First-principles data

| crystal | symmetry | system | method | remark | result |
|---|---|---|---|---|---|
| anatase TiO$_2$ (I41/amd) doped with Hf on 1.56% of the Ti sites (4.6×10²⁰ cm⁻³) | - | periodic dopants in the neutral charge state, lattice vectors of the r2SCAN-relaxed undoped host, spin-orbit effects omitted | LAK on r2SCAN geometries | not checked against measurements | shift of the valence band edge on doping (aligned at the host's cores) -0.005 eV; spectral weight kept by the valence band edge 100 %; share of the valence band edge on Hf 0.1 %; shift of the conduction band edge on doping (aligned at the host's cores) 0.013 eV; spectral weight kept by the conduction band edge 99 %; share of the conduction band edge on Hf 0.2 % |
| hafnon (hafnium orthosilicate) | - | $\mathrm{V_{O}}$-$\mathrm{Ti_{Hf}}$ complex, charge +1, spin 1/2, about Cs symmetry, nucleus: O with 1 Si at 1.65 Å, 1 Hf at 2.19 Å and 1 Ti at 2.19 Å, 2.19 Å from the atom with the most spin | PBEsol on HSE06 geometries | the sign means little, as η is near 1 | quadrupole coupling eQVzz/h of ¹⁷O 3.40 MHz |
| gaseous tetrachlorooxotungsten (WOCl4) | - | Cl atom (bonded to W; one of 4 alike), in the isolated-molecule limit | all-electron r2SCAN ΔSCF on r2SCAN+rVV10 geometries | its lab check passed, but lacked some of these elements | core-level Cl 2p3/2 binding-energy shift (relative to Cl bonded to H in gaseous HCl) -1.35 eV |
| wurtzite AlN | P63mc | Ag on Al's site, charge +1, spin 3/2, about C3v symmetry, nucleus: Al with 4 N at 1.87 to 1.90 Å, 3.13 Å from the atom with the most spin, mean of 3 alike | DD-PBE0 on HSE06 geometries | - | quadrupole coupling eQVzz/h of ²⁷Al 5.11 MHz; net spin on the atom (in its Voronoi cell) 0.003 electrons |
| Ga vacancy (V_Ga) near the heterojunction of pseudomorphic Al$_{0.25}$Ga$_{0.75}$N with GaN(0001) | - | 1.0 Å into GaN from interface 1, Ga-polarity (0001) face of GaN touching Al$_{0.25}$Ga$_{0.75}$N, 4 bonds to N | HSE06 | one site in one model; this method missed its lab check | isotropic N-14 hyperfine coupling of the atom with the most spin (charge state -2) 38.2 MHz |
| reaction Al(CH3)I* → Al(CH3)* + I* on η2-CuAl(001) | - | - | non-spin-polarized r2SCAN+rVV10//rev-vdW-DF2 in VASP | the same calculation in rev-vdW-DF2 missed its lab check; these minima needn't be the lowest | forward barrier from the local minimum just before the transition state 0.263 eV; reverse barrier from the local minimum just after the transition state -0.018 eV |
| diamond cubic elemental silicon | Fd$\bar{3}$m, cubic | $\mathrm{Te_{Si}}$-$\mathrm{Pt_{Si}}$ complex, ground-state configuration in each charge state | DD-r2SCAN | the spin is unsure | transition level above valence band (+1/0) 0.63 eV; pressure coefficient of the transition level's height above the valence band (+1/0) -2 meV/GPa; pressure coefficient of the transition level's depth below the conduction band (+1/0) -15 meV/GPa |
| reaction Rh(CH2CHCHCH2)(Cp)* → Rh(CH2CHCCH2)(Cp)* + H* on Rh(111) | - | - | harmonic transition-state theory on r2SCAN+rVV10//rev-vdW-DF2 | the same calculation in rev-vdW-DF2 missed its lab check on barriers; an adsorbate's ring lies on the surface, and has nearly left its metal; the slab's lower magnetic state isn't used | log10 of the forward rate constant in s⁻¹ (200 °C) 7.5; log10 of the forward rate constant in s⁻¹ (300 °C) 8.3; log10 of the forward rate constant in s⁻¹ (400 °C) 8.9 |